Task: estimate the MACE-MPA-0 (machine-learned potential) result for Ag12Sn3Sb (Pmm2) (-1.5% uniaxial strain along [100]).
Answer: strain energy Es 0.700 meV per atom and axial stress under uniaxial loading (tensile positive) -0.768 GPa

Q: What does PET-OMAD-S+D3(BJ) (machine-learned potential) give for Sn5S3Se7 (Cm)?
A: The bulk modulus B0 is 43 GPa.